Crystal & Symmetry & System & Method & Remark & Result \\
\hline
HfSb & Cmcm & - & BEEF-vdW & doubtful: it includes the strain energy of another functional's geometry & relative total energy (P63/mmc phase taken as zero) -127.5 meV per atom \\
BrCl$_{14}$P$_{3}$ & I4/m & uniaxial strain ε = -3% along [110] & HSE06 & - & electron effective mass m* 0.69 m_e \\
Cd2Sn2AsSb3 & C2 & - & PBEsol & - & ΔE$_{f}$ -0.01 eV per atom \\
ordered Ba$_{0.75}$Ca$_{0.25}$TaIr & I4mm & uniaxial strain ε = +0.8% along [100] & PBEsol & - & electronic density of states near the Fermi level (within about 0.4 eV) 0.841 states/eV per atom; E$_{strain}$ 0.597 meV per atom; σ$_{uniaxial}$ (tensile > 0) 0.879 GPa \\
nickel gallate & Imma & - & r2SCAN & - & highest spin magnetic moment among all atomic sites 1.648 μB; median ħω of optical transitions 9.685 eV \\
FeGa$_{3}$Ir$_{2}$ & P4/mmm & - & PBEsol & - & electronic density of states near the Fermi level (within about 0.2 eV) 0.417 states/eV per atom; VRH shear modulus G 99.44 GPa; Young's modulus (Voigt–Reuss–Hill average) 261.0 GPa; c$_{11}$ 365.4 GPa; c$_{12}$ 162.9 GPa; c$_{13}$ 168.0 GPa \\
Eu$_{3}$Mg$_{4}$Y & P4/mmm & - & HSE06 & - & atomic volume 33.0 Å3/atom \\
MgCd2Hg2Se5 & C2221 & - & PET-MAD-S 1.6 (machine-learned potential) & - & bulk elastic modulus 47 GPa \\
Cd$_{4}$Hg$_{2}$S$_{3}$Se$_{3}$ & P3m1 & +0.8% biaxial strain parallel to (0001) & HSE06 & - & cell length a 4.300 Å; lattice constant c 20.75 Å; volumetric mass density 5.919 g/cm3; mean NN distance 2.594 Å; minimum first-shell distance around S 2.554 Å; largest S–ligand distance in the first coordination shell 2.602 Å \\
AsH$_{4}$Rb & C2 & - & HSE06 & - & calculated direct gap E$_{g}$,dir 3.436 eV \\
Hf$_{4}$N$_{4}$Nb & I4/m & - & HSE06 & - & electronic density of states near the Fermi level (within about 0.2 eV) 0.240 states/eV per atom; VRH shear modulus G 162.8 GPa; Young's modulus (Voigt–Reuss–Hill average) 403.8 GPa; c$_{11}$ 501.1 GPa; c$_{12}$ 175.1 GPa; c$_{13}$ 118.1 GPa \\
Cr$_{4}$N$_{3}$ & I4/mmm & - & PBEsol & doubtful & electronic density of states near the Fermi level (within about 0.2 eV) 0.946 states/eV per atom; spin polarization around the Fermi energy 17.12 %; highest spin magnetic moment among all atomic sites 1.794 μB \\